Computed values

AgIn3As2Te2 [P-4m2] / r2SCANh / formation energy from the elements -0.41 eV atom⁻¹
Mn2Rh [Cmcm] / r2SCAN meta-GGA / formation energy from the elements -0.39 eV atom⁻¹
CdAlAsSe [R3m] / Boltzmann equation in r2SCAN+rVV10 / off-diagonal share of the lattice thermal conductivity at 300 K from r2SCAN Boltzmann transport 0.46 % / κ_L anisotropy (max/min) at 300 K from the r²SCAN phonon BTE 1.39 / κ_lat along the lowest-conductivity axis (T = 300 K, BTE, r²SCAN) 9.02 W/(m·K) / mean phonon Γ/ω at 300 K (r2SCAN BTE) 0.91 % / lattice thermal conductivity (κ_xx + κ_yy + κ_zz)/3 at 300 K (r2SCAN, BTE) 11.36 W/(m·K)
BeGeP2 [I-42d] / derived from AMSET without the carriers' screening of phonons (r2SCAN's bands fitted to HSE06's, with spin-orbit coupling), and from the phonons' Boltzmann equation (r2SCAN) / peak p-type ZT at 600 K with the lattice thermal conductivity scaled from 300 K 0.105
Ba2HfS4 [I4/mmm] / r2SCAN meta-GGA / calculated density 4.99 g/cc / ΔE vs. competing phases -3 meV/atom / cohesive energy of the solid 5.42 eV atom⁻¹
PbNd3O6 [R-3] / HSE06 hybrid DFT (remark: 4f levels left out) / theoretical E_g 2.91 eV
Dy3SnC [Pm-3m] / phonons alone in r2SCAN, at 300 K / r2SCAN electron mean free path at 300 K 6.8 nm
MnCuAl2 [P4/mmm] / r2SCAN meta-GGA / maximum local magnetic moment 3.05 Bohr magnetons / saturation magnetization 0.00 T / magnitude of the spin polarisation of the Fermi-level density of states 0.00 % / energy gain of the FM state over the most stable alternative spin configuration -22 meV per magnetic atom
BaSnS2 [P2_1/c] / G0W0@r2SCAN / electron energy at the onset of rapid impact ionization from G0W0 5.85 eV / theoretical G₀W₀ bandgap E_g entering the impact ionisation rates 2.80 eV / onset energy of fast impact ionization for holes (G0W0) 5.3 eV / G0W0 quasiparticle lifetime of electrons 15 eV above the conduction band minimum 0.51 fs [lab value: band gap 2.4 eV (monoclinic)]
HgCd4Te5 [R3m] / strained cells' levels (r2SCAN, without spin-orbit coupling) / hole deformation potential 2.3 eV
CsCl-type FeSi / r2SCAN meta-GGA / attenuation length at a wavelength of 30.4 nm from time-dependent DFT 26.7 nm / attenuation length at a wavelength of 58.4 nm from time-dependent DFT 7.1 nm / TD-DFT reflectivity R at λ = 30.4 nm 0.80 % / TD-DFT reflectivity R at λ = 58.4 nm 36.0 %
Cd5TeS4 [I-4] / HSE06 hybrid DFT / theoretical E_g 1.87 eV [lab value: CdS0.8Te0.2 (alloy, wurtzite, P63mc): optical gap 2.0 eV (film, direct allowed transition, optical transmission)]